Computed values

Crystal & Space group & Case & Method & Computed bandgap energy [eV] \\
\hline
Zn₂Sc & Imma & at the lattice parameters of TmZn₂ & HSE06 & 0.0 \\